DFT results

HfO2 (Pca21), F on O's site next to Y on Hf's site, charge -1, spin 1/2, on the O site with 3 Hf at a mean 2.10 Å, about C1 symmetry, nucleus: Hf with 7 O at 2.04 to 2.27 Å, 5.75 Å from the atom with the most spin
functional: r²SCAN on HSE06 geometries
remark: this charge is never the stable one; the electron may be partly the host's own
Voronoi spin population of the atom: 0.004 electrons

C on Ga's site with added H near the interface of Al2O3 on GaN(0001), 5.9 Å into the GaN from interface 1, the Ga face, (0001), of GaN against Al2O3
functional: TASK
remark: one site in one model; the passivant doesn't stay bonded at the defect; the same calculation in HSE06 missed its lab check
+2/0 CTL relative to the GaN VBM: 1.80 eV

ZnO, B atom occupying an O lattice site (B_O)
functional: hybrid DFT (HSE06)
remark: this charge state isn't settled
d_min(B–O), q = +5: 1.39 Å
B displacement from the ideal lattice site, charge state +5: 3.07 Å
B displacement from the ideal lattice site, charge state +3: 3.11 Å

O_i near the a-SiO2/a-InGaZnO4 interface, 1.8 Å into the amorphous InGaZnO4 from interface 1, bonded to 1 In + 1 Si + 1 Zn at charge +2, bonded to 1 In + 1 Si + 1 Zn at charge -2, Fermi level at the VBM of amorphous InGaZnO4, against O2 molecules
functional: hybrid DFT (HSE06)
remark: one site in one model; the defect moves or rebonds away from this site; not converged with the cell's size; its depth differs with its charge; not checked against measurements
defect formation energy in charge state +2: -1.70 eV